First-principles data

## MgCdZnO3 in P21/m, No. 11, gold atom occupying a cadmium lattice site (AuCd), 1 of 4 replaced
r²SCAN results
lattice constant a: 5.461 Å
lattice constant b: 3.106 Å
lattice constant c: 7.652 Å
mean distance from the doped site to its 6 nearest neighbours: 2.373 Å
change in volume per atom: 0.321 %

## ordered W0.5Mo0.5O3 in Pm, No. 6
rev-vdW-DF2 results
lattice constant a: 3.842 Å
lattice constant b: 3.740 Å
lattice constant c: 7.292 Å
density: 6.128 g/cm³
mean distance to the nearest neighbour: 1.788 Å
β of the conventional cell: 103.6 °

## BiSb3Se2Te4 in P1
PBE+D3(BJ) results
lattice constant a: 4.214 Å
lattice constant b: 7.308 Å
lattice constant c: 10.11 Å

## MnNi3Al2 in P4/mmm, No. 123
r²SCAN results
lattice constant a: 2.885 Å
lattice constant c: 8.607 Å

## ordered Ga0.2Al0.8As in R3m, No. 160
GGA-PBE results
lattice constant a: 4.058 Å
lattice constant c: 49.63 Å
density: 3.888 g/cm³
mean distance to the nearest neighbour: 2.482 Å
shortest distance between two atoms: 2.479 Å

## Tl2As2SnS6 in P-3, Pb substituting for As, 1 in 6
r²SCAN results
lattice constant a: 6.755 Å
lattice constant c: 7.292 Å
mean distance from the doped site to its 3 nearest neighbours: 2.657 Å
change in volume per atom: 1.121 %

## Ti3PtSi4 in Pm, No. 6
GGA-PBEsol results
lattice constant a: 4.924 Å
lattice constant b: 3.716 Å
lattice constant c: 6.329 Å

## WO2F2 (tungsten difluoride dioxide), two-dimensional (2D) nanosheet
GGA-PBEsol results
lattice constant a: 5.440 Å
lattice constant b: 5.453 Å
height between the outermost atoms: 3.629 Å

## ordered GaP0.5Sb0.5 in P3m1, No. 156
GGA-PBEsol results
lattice constant a: 4.068 Å
lattice constant c: 6.737 Å

## ordered GaP0.5As0.5 in R3m, No. 160, silicon atom occupying a phosphorus lattice site (SiP) (site 1 of 2), Si doping level: 12.5%
GGA-PBEsol results
lattice constant a: 3.923 Å
lattice constant c: 38.63 Å
mean distance from the doped site to its 4 nearest neighbours: 2.372 Å
change in volume per atom: 0.497 %

## hexagonal yttrium oxide in P-3m1, No. 164
GGA-PBE results
lattice constant a: 3.670 Å
lattice constant c: 5.898 Å
density: 5.451 g/cm³
mean distance to the nearest neighbour: 2.280 Å
shortest distance between two atoms: 2.205 Å
expt.: Y2O3 (cubic, Mn2O3 type, Ia-3): density = 5.01 g/cm³ (X-ray cell dimensions)

## ordered Ta0.6Nb0.4C in R-3m, No. 166, hafnium atom occupying a niobium lattice site (HfNb), Hf doping level: 16.7%
GGA-PBEsol results
lattice constant a: 3.147 Å
lattice constant c: 38.64 Å
mean distance from the doped site to its 6 nearest neighbours: 2.251 Å
change in volume per atom: 0.661 %